Calculated properties

compound	symmetry	system	functional	remark	E_f [eV]
Al9Cu2Pt4	No. 2	Vac_Al^0 defect (next to 6 Al and 5 Pt), 30-atom cell, from the pure elements	r2SCAN+SOC	doubtful: it includes the strain energy of another functional's geometry	2.4
ordered Cd0.6Zn0.4S0.2Se0.8	No. 8	Vac_Se^0 defect (next to 3 Cd and 1 Zn), 30-atom cell, from the pure elements	GGA-PBEsol	-	2.4
Pt7CaBa2B2	No. 12	Pt_Ba^0 defect, 36-atom cell, from the pure elements	HSE06	doubtful: it includes the strain energy of another functional's geometry	2.9
Hf3AlN2	P63/mmc	neutral Al-on-Hf antisite (6-fold site), 48-atom cell, from the pure elements	r2SCAN+D3(BJ)-ATM	-	2.5
AgYSSe	No. 35	S_Se^0 defect, 32-atom cell, from the pure elements	GGA-PBEsol	-	-0.3
Cd5PbSe6	No. 146	Se_i^0 defect, 24-atom cell, from the pure elements	r2SCAN+rVV10	-	0.9
Ga2CuSc2	No. 127	Vac_Ga^0 defect, 30-atom cell, from the pure elements	HSE06	doubtful: it includes the strain energy of another functional's geometry	1.9
Cu4AgTi3	No. 25	Vac_Ag^0 defect, 32-atom cell, from the pure elements	PET-MAD-S 1.6 (machine-learned potential)	-	1.0